Calculated properties

* Cu(110) slab, initially bare, with F surface coverage of 5.6 atoms per square nanometre, reaction F(g) → F(surface), 0.72 nm² cell: rev-vdW-DF2//r2SCAN+rVV10 (remark: r2SCAN+rVV10 missed its lab check) mean energy of reaction for building up this coverage from zero -4.28 eV
* hydrogen-terminated (100) surface of Si0.5Ge0.5 in the 2×1 reconstruction, each dimer atom singly capped, following adsorption of 13.1 oxygen atoms per square nanometer, reaction 1/2 O2(g) → O(surface), 1.23 nm² cell: rev-vdW-DF2//r2SCAN+rVV10 (remark: r2SCAN+rVV10 missed its lab check on metals; a rebuilt layer, which a real surface needn't reach; one random arrangement of the alloy) mean energy of reaction for building up this coverage from zero -3.70 eV, mean energy of reaction for raising the coverage from 6.5 per nm² to this value -3.74 eV
* O-substituted monolayer MoS2 (2.9 S replaced per nm², 2 O per replaced S), reaction S(surface) + O2(g) → 2 O(surface) + 1/2 S2(g), 1.40 nm² cell: rev-vdW-DF2//r2SCAN+rVV10 (remark: not checked against measurements; a rebuilt layer, which a real surface needn't reach; this coverage is unstable against its neighbours, or a lower structure was missed) mean energy of reaction for building up this coverage from zero -1.10 eV
* initially bare C-type (bixbyite) Y2O3(111) after 2-for-1 substitution of Cl for O at 1.5 O sites per square nanometer, reaction O(surface) + 2 HCl(g) → 2 Cl(surface) + H2O(g), 1.94 nm² cell: HSE06//r2SCAN+rVV10 (remark: not checked against measurements) mean energy of reaction for building up this coverage from zero -3.49 eV, mean energy of reaction for raising the coverage from 0.5 per nm² to this value -3.42 eV
* initially bare β-Si3N4(10-10) surface at an adsorbed Cl coverage of 6.0 nm⁻², reaction 1/2 Cl2(g) → Cl(surface), 1.32 nm² cell: rev-vdW-DF2//r2SCAN+rVV10 (remark: not checked against measurements; a rebuilt layer, which a real surface needn't reach) mean energy of reaction for building up this coverage from zero -2.13 eV, mean energy of reaction for raising the coverage from 4.5 per nm² to this value -1.07 eV
* initially clean wurtzite-structure ZnO(10-10) after S-for-O substitution at 8.9 nm⁻², reaction O(surface) + H2S(g) → S(surface) + H2O(g), 1.34 nm² cell: r2SCAN+rVV10 (remark: not checked against measurements; a rebuilt layer, which a real surface needn't reach) mean energy of reaction for building up this coverage from zero -0.86 eV, mean energy of reaction for raising the coverage from 6.0 per nm² to this value -0.66 eV
* rearranged form of fluorinated rutile TiO2(110), with terminal F and bridging F, after replacing 3.5 O per nm² by 2 F each, reaction O(surface) + F2(g) → 2 F(surface) + 1/2 O2(g), 1.15 nm² cell: RPBE//r2SCAN+rVV10 (remark: not checked against measurements; a rebuilt layer, which a real surface needn't reach; sensitive to the slab's thickness) mean energy of reaction for building up this coverage from zero -3.71 eV
* initially bare W(110), after adsorbing 10.6 F per nm², reaction 1/2 F2(g) → F(surface), 0.85 nm² cell: rev-vdW-DF2//r2SCAN+rVV10 (remark: r2SCAN+rVV10 missed its lab check) mean energy of reaction for building up this coverage from zero -3.93 eV, mean energy of reaction for raising the coverage from 7.1 per nm² to this value -3.86 eV
* low (α) cristobalite SiO2(101) with 4.9 nm⁻² single silanols, after Cl substitution of 0.6 nm⁻² OH, reaction OH(surface) + HCl(g) → Cl(surface) + H2O(g), 1.63 nm² cell: HSE06//r2SCAN+rVV10 (remark: not checked against measurements) mean energy of reaction for building up this coverage from zero 0.16 eV
* Pt(111) slab, initially bare, with H surface coverage of 1.2 atoms per square nanometre, reaction H(g) → H(surface), 0.80 nm² cell: RPBE//r2SCAN+rVV10 (remark: r2SCAN+rVV10 missed its lab check; r2SCAN+rVV10's magnetism here may be an artefact) mean energy of reaction for building up this coverage from zero -2.69 eV
* hydroxylated bixbyite In2O3(111), with 3.4 bridging OH per nm², after replacing 1.1 OH per nm² by Br, reaction OH(surface) + 1/2 Br2(g) → Br(surface) + 1/2 O2(g) + 1/2 H2(g), 1.78 nm² cell: rev-vdW-DF2//r2SCAN+rVV10 (remark: not checked against measurements) mean energy of reaction for building up this coverage from zero 0.83 eV
* initially bare HfO2(-111) (monoclinic phase), 1.5 O/nm² exchanged, 2 Br in for every O out, reaction O(surface) + 2 HBr(g) → 2 Br(surface) + H2O(g), 1.31 nm² cell: RPBE//r2SCAN+rVV10 (remark: not checked against measurements) mean energy of reaction for building up this coverage from zero -1.19 eV, mean energy of reaction for raising the coverage from 0.8 per nm² to this value -1.06 eV
* initially clean NiSi(010) (Pnma setting, b the shortest axis) after adsorption of 0.9 F/nm², reaction F(g) → F(surface), 1.13 nm² cell: rev-vdW-DF2//r2SCAN+rVV10 (remark: not checked against measurements; a rebuilt layer, which a real surface needn't reach; the starting surface has a lower form) mean energy of reaction for building up this coverage from zero -5.58 eV
* initially bare a-InGaZnO4 after replacement of 1.7 O/nm² with Cl (2 Cl per O replaced), reaction O(surface) + Cl2(g) → 2 Cl(surface) + 1/2 O2(g), 1.16 nm² cell: rev-vdW-DF2//r2SCAN+rVV10 (remark: not checked against measurements; one patch of a glass that a learned potential made) mean energy of reaction for building up this coverage from zero -1.83 eV
* Mo(100) slab, initially bare, with Cl surface coverage of 20.2 atoms per square nanometre, reaction 1/2 Cl2(g) → Cl(surface), 0.79 nm² cell: RPBE//r2SCAN+rVV10 (remark: r2SCAN+rVV10 missed its lab check; a rebuilt layer, which a real surface needn't reach; its electronic state is in doubt; r2SCAN+rVV10's magnetism here may be an artefact) mean energy of reaction for building up this coverage from zero -1.42 eV, mean energy of reaction for raising the coverage from 15.2 per nm² to this value -0.53 eV
* Al(111) slab, initially bare, with S surface coverage of 10.9 atoms per square nanometre, reaction S(g) → S(surface), 0.83 nm² cell: rev-vdW-DF2//r2SCAN+rVV10 (remark: r2SCAN+rVV10 missed its lab check; a rebuilt layer, which a real surface needn't reach) mean energy of reaction for building up this coverage from zero -5.01 eV
* (0001)-oriented GaN with OH (θ = 0.75) and H2O (θ = 0.25) on separate top Ga atoms, after Br-for-OH substitution at an areal density of 1.0 × 10¹⁴ cm⁻², reaction OH(surface) + HBr(g) → Br(surface) + H2O(g), 1.05 nm² cell: RPBE//r2SCAN+rVV10 (remark: not checked against measurements; the polar slab has an unscreened field; the starting surface has a lower form) mean energy of reaction for building up this coverage from zero -0.50 eV
* Cl-substituted rutile SnO2(110) (initially bare, 2.3 O/nm² replaced, 2 Cl per O), reaction O(surface) + 2 HCl(g) → 2 Cl(surface) + H2O(g), 1.29 nm² cell: (RPA+rSE)@PBEsol//r2SCAN+rVV10 (remark: not checked against measurements; sensitive to the slab's thickness) mean energy of reaction for building up this coverage from zero -1.85 eV
* Si(111), with one H on each top Si atom, after replacing 5.2 H per nm² by Cl, reaction H(surface) + 1/2 Cl2(g) → Cl(surface) + 1/2 H2(g), 1.15 nm² cell: RPBE//r2SCAN+rVV10 (remark: r2SCAN+rVV10 missed its lab check on metals) mean energy of reaction for building up this coverage from zero -1.48 eV
* OH-terminated β-Ga2O3(010) (5.8 terminal and 5.8 bridging groups per nm²) after exchange of 2.9 OH groups per nm² for fluorine, reaction OH(surface) + HF(g) → F(surface) + H2O(g), 1.37 nm² cell: r2SCAN+rVV10 (remark: not checked against measurements) mean energy of reaction for building up this coverage from zero -0.41 eV, mean energy of reaction for raising the coverage from 0.7 per nm² to this value -0.40 eV
* initially bare TiN(100), after adsorbing 1.4 H per nm², reaction 1/2 H2(g) → H(surface), 0.71 nm² cell: r2SCAN+rVV10 (remark: not checked against measurements) mean energy of reaction for building up this coverage from zero 0.11 eV
* Cl adsorbed on clean InP(110), coverage 12.2 nm⁻², reaction 1/2 Cl2(g) → Cl(surface), 1.47 nm² cell: rev-vdW-DF2//r2SCAN+rVV10 (remark: r2SCAN+rVV10 missed its lab check on metals; a rebuilt layer, which a real surface needn't reach) mean energy of reaction for building up this coverage from zero -1.58 eV, mean energy of reaction for raising the coverage from 10.9 per nm² to this value -1.57 eV
* Ir(111) slab, initially bare, with Cl surface coverage of 11.8 atoms per square nanometre, reaction Cl(g) → Cl(surface), 0.76 nm² cell: RPBE//r2SCAN+rVV10 (remark: r2SCAN+rVV10 missed its lab check; a rebuilt layer, which a real surface needn't reach) mean energy of reaction for building up this coverage from zero -2.09 eV
* F-covered diamond(100) at 15.8 F atoms/nm², starting from the clean (2×1) symmetric-dimer surface, reaction HF(g) → F(surface) + 1/2 H2(g), 1.01 nm² cell: RPBE//r2SCAN+rVV10 (remark: r2SCAN+rVV10 missed its lab check on metals; r2SCAN+rVV10's magnetism here may be an artefact) mean energy of reaction for building up this coverage from zero -0.54 eV